DFT results

With r2SCAN with semicore states, we obtain for an In atom (bonded to 5 O at 2.07 to 2.39 Å) in low-density a-InGaZnO4 (ρ = 5.53 g/cm³) (pristine structure from quench run 5) (remark: such values missed their lab check, which had only other elements; a learned potential made the glass; the sign means little, as η is near 1) a ¹¹⁵In quadrupolar coupling constant C_Q of 204 MHz.